According to r2SCAN molecular dynamics, the recoil ejection of N from the surface of bare TiN(111), ending in Ti (single recoil event of 9.892 eV, N knocked outward at 0° to the surface normal, starting 1.14 Å below the highest atom, 6 N-Ti bonds to the substrate, 0.93 nm² supercell at 0 K) has an E$_⊥$(N) at t = 38.97 fs of 2.24 eV, an E$_⊥$(N) at t = 47.83 fs of 1.44 eV, an E$_⊥$(N) at t = 61.23 fs of 0.92 eV and an E$_⊥$(N) at t = 77.44 fs of 0.66 eV.
At the r2SCAN molecular dynamics level, the recoil ejection of N from the surface of isolated h-BN monolayer (21.58 eV recoil of the topmost N atom (3 N-B bonds to the surface) at 50° to the outward normal, random open azimuth, 4.06 nm² supercell, 0 K, one trajectory) shows an E$_⊥$(N) at t = 49.57 fs of 1.14 eV.